| Formula | Space group | Case | Theory | Remark | Result |
|---|---|---|---|---|---|
| α-cristobalite SiO2(101) with 4.9 single silanols per nm² | - | band of the O-H stretch of weakly hydrogen-bonded OH bonded to Si (the lower in wavenumber of 2 such; one mode per cell) at the reacting site after the step O-H* + MoOCl4 → O-MoOCl3* + HCl, 1.6 nm² cell | PBEsol | such values missed their lab check in r2SCAN+rVV10; the product may have lower forms | harmonic vibrational wavenumber ν̃ 3431 cm^-1 |
| hydrogen-terminated silicon (100)-(2×1) with one hydrogen atom at each end of every dimer | - | gain peak (mostly the umbrella of CH3 bonded to C) in the infrared difference spectrum (after less before, reacting groups only, field normal to the surface, 20 cm-1 line width) of the step Si-H* + Si(nPr)(OMe)3 → Si-Si(nPr)(OMe)2* + MeOH, cell area 1.2 nm² | r2SCAN+rVV10 | the product may have lower forms | harmonic vibrational wavenumber ν̃ 1390 cm^-1 |
| monoclinic HfO2 | P21/c | Ti on Hf's site next to interstitial H, charge +1, C1 symmetry, local vibrational mode: the highest of 2, mainly a stretch of O-H | RPBE at r2SCAN's lattice | - | ω$_{harm}$ 3475 cm^-1 |
| alpha-alumina | - | C$_\text{O}$-Hf$_\text{Al}$ complex, charge -1, C1 symmetry, local vibrational mode: the 2nd highest of 2 | HSE06 at r2SCAN's lattice | its lab check passed, but had no case like this | ω$_{harm}$ 932 cm^-1 |
| otherwise H-covered Ge(110) | - | band of the Ge-H stretch of GeH bonded to three Ge (one mode per cell) at the reacting site before the step SiH3CH3(g) → SiH2CH3* + H* (at two bonded surface atoms (bare Ge and bare Ge)), 1.4 nm² cell | PBEsol | - | harmonic vibrational wavenumber ν̃ 1958 cm^-1 |
| NH$_{2}$/NH-terminated β-Si$_{3}$N$_{4}$(0001) (6.0 NH$_{2}$ nm⁻², 6.0 NH nm⁻²) | - | band of the bend of NH bonded to two Si (mixed with the antisymmetric Si-N stretch of NH bonded to two Si; one mode per cell) at the reacting site after the step N-H* + Hf(NMe2)4 → N-Hf(NMe2)3* + HNMe2, cell area 1.5 nm² | PBEsol | such values missed their lab check in r2SCAN+rVV10; the product may have lower forms | harmonic vibrational wavenumber ν̃ 1113 cm^-1 |